Calculated properties

| Compound | Case | Functional | Remark | Result |
|---|---|---|---|---|
| TiN(001)–amorphous HfO2–TiN(001) junction | Ti atom (bonded to 5 N at 2.03 to 2.12 Å; 2.2 Å from the defect's centre; 2.1 Å into the electrode from the electrode's outer plane) at an N vacancy (4.2 Å into the electrode from the electrode's outer plane) in a stack | LAK ΔSCF on r²SCAN geometries | atoms' shifts narrowly missed their lab check; one small model of the interface; the stack has a lower, rebuilt form | Ti 2p3/2 binding energy relative to the Fermi level, calibrated to one measured line 454.69 eV; Ti 2p core-electron binding energy (CEBE) minus its mean inside the electrode without the defect -0.37 eV |
| clean C54-TiSi2(001) slab | surface Ti atom (bonded to 2 H and 8 Si, and to Si of the adsorbate; 0.1 Å above the adsorbate-free surface's top heavy atom) beside reacted trisilylamine (split into H8NSi3 (on Si and Ti) and H (on Si and Ti)), coverage 0.64 per nm² | RPBE ΔSCF on r²SCAN+rVV10 geometries | its lab check passed, but had no case like this; the thin slab distorts; the surface is metastable, as it has a lower form; its calibration, in a metal, may not carry over; other products may be lower | Ti 2p3/2 binding energy (referenced to the Fermi level, calibrated to one measured line) 454.01 eV |